Calculated properties

Formula, Case, Method, Remark, Result
α-quartz SiO2(0001) with a geminal silanol density of 9.7 nm⁻², "etch step (*O)2Si(OH)2 + HCOOH(g) → (*O)Si(OCHO)(OH)2 + *OH (HCOOH breaking the Si-O back bond), 1.44 nm² cell", HSE06-D3(BJ)//r2SCAN+rVV10 with a ωB97M-V cluster correction, not checked against measurements, adsorption energy E_ads before reaction (negative = exothermic) -0.57 eV; energy of the product state with respect to the non-interacting reactants 1.20 eV
Cl-covered Si(001)-2×1 with rebonded SB steps, "reaction SiH4(g) + Cl* → H* + SiH3Cl(g) (exchange with a surface group; the two bonds swap partners) at a surface Si atom that is rebonded to a step, 4.73 nm² cell", r2SCAN+rVV10, not checked against measurements, E_ads before reaction (negative = bound) -0.26 eV; reaction energy from separated reactants to separated products -0.02 eV; energy change from separated reactants to products still adsorbed on the surface -0.07 eV; desorption energy E_des (gaseous product) 0.05 eV